Computed values

Q: What does r2SCAN+D4 give for a (11-20)-oriented UBi2O6 surface [P-3m1, No. 164] (thickness t = 5.8 Å) (remark: doubtful: it includes the strain energy of another functional's geometry)?
A: The surface formation energy is 0.62 J/m2.

Task: estimate the HSE result for a (110)-oriented Pd8Au2Te surface [C2/m, No. 12] (thickness t = 3.9 Å) (remark: doubtful: it includes the strain energy of another functional's geometry).
Answer: surface formation energy 1.32 J/m2

Task: estimate the DFT-LDA result for a (001)-oriented Ta3Al2C surface [P4_132, No. 213] (thickness t = 3.5 Å) (remark: doubtful: it includes the strain energy of another functional's geometry).
Answer: surface formation energy 3.31 J/m2

Q: What does r2SCAN+SOC give for a (110)-oriented Nb5W3 surface [P4/mmm, No. 123] (thickness t = 6.8 Å)?
A: The surface formation energy is 2.75 J/m2.